## Fe-Pt-Cu compound Fe2Pt2Cu (C2/m)
DFT (r2SCAN) results
density of electronic states at εF: 0.47 per eV per atom

## barium gold fluoride (BaAuF4) (I4/mcm)
DFT (r2SCAN) results
hole effective mass in the ab plane: 16 m0